DFT results

orthorhombic IGZO (Imma, orthorhombic); GGA-PBEsol; lowest Γ-point phonon frequency excluding acoustic modes (imaginary reported as negative): 86.69 cm^-1; direction-averaged lattice contribution to the thermal conductivity at room temperature: 13.44 W/m·K; average κL at room temperature (isotopically pure): 13.55 W/m·K
tetragonal AgLaTe (P4/nmm, tetragonal), +1.5% strain along [100], no Poisson relaxation; GGA-PBEsol; lowest Γ-point phonon frequency excluding acoustic modes (imaginary reported as negative): 31.68 cm^-1